Task: estimate the r²SCAN+rVV10 result for the (010) surface of BaCu2SnSe4 [Ama2] (ending in Se over 2 Ba, from the bulk band edges).
Answer: valence band maximum below the vacuum level 3.56 eV